Calculated properties

Q: What does revTPSS give for galena (PbS)?
A: The ν_H is 0.277, the polycrystalline P-wave velocity is 3.647 km s⁻¹, the aggregate shear-wave velocity V_S is 2.025 km s⁻¹ and the θ_D from elastic constants is 225.9 K.
When it is measured, the Poisson's ratio is 0.28 (galena, isotropic mean value for mineral), the longitudinal speed of sound is 3460 m/s (NaCl type), the transverse speed of sound is 1840 m/s (cubic, 298 K) and the Debye temperature is 227 K (200 K, calorimetric).

Task: estimate the DFT-LDA result for Pb3S2Te in P-3m1.
Answer: frequency of the lowest Γ-point optical mode (negative values denote imaginary frequencies) 31.47 1/cm

Task: estimate the GGA-PBE result for ordered Sc0.5Al0.5N in Imma.
Answer: calculated VBM–CBM gap 0.85 eV

Task: estimate the PBE+SOC result for Heusler AlAu2Mn.
Answer: magnetic moment 0.95 μB/atom
When it is measured, the saturation moment per atom is 1.05 μB (L21, spontaneous magnetisation at 4.2 or 5 K).

Task: estimate the DFT-LDA result for VTi2NbS8 in P2/m.
Answer: electronic density of states near the Fermi level (within about 0.4 eV) 0.500 states/eV per atom, degree of spin polarisation around E_F 20.25 % and largest atomic spin magnetic moment 0.680 μB

Q: What does GGA-PBEsol give for BiVLi2O6 in R3 (using the Li2NbBiO6 cell parameters) (remark: doubtful)?
A: The reciprocal of the direction-averaged inverse hole effective mass is 2.413 m_e.

Task: estimate the GGA-PBE result for Fe2CoNi in Cmcm.
Answer: electronic density of states near the Fermi level (within about 0.2 eV) 0.865 states/eV per atom, degree of spin polarisation around E_F -62.49 % and largest atomic spin magnetic moment 2.675 μB

Task: estimate the DFT-LDA result for hexagonal GaInO3 (at a pressure of 6 GPa).
Answer: electron effective mass 0.21 m_e

Q: What does GGA-PBEsol give for Sn2Ge3S2Te3 in Cm?
A: The mean atomic volume is 25.1 A^3/atom.

Q: What does PBE+D3(BJ) give for TiS2 in P-3m1 (ε_[1-100] = +1.2%, uniaxial)?
A: The a-axis length is 3.388 Å, the cell parameter along the c axis is 5.511 Å, the mass density is 3.420 g cm⁻³, the mean nearest-neighbour distance is 2.409 Å, the minimum first-shell distance around S is 2.409 Å and the maximum distance from S to its first-shell neighbors is 2.419 Å.
Measurements on unstrained TiS2 (P-3m1) find a = 3.41, c = 5.702 Å (298 K, powder X-ray diffraction). Measurements on unstrained TiS2 (hexagonal, P-3m1) find a density of 3.22 g/cm³.

Task: estimate the GGA-PBEsol result for zinc-blende AlP in F-43m.
Answer: mean atomic volume 20.4 A^3/atom

Q: What does GGA-PBEsol give for HfTlCsF6 in P3m1?
A: The electron effective mass is 0.97 m_e.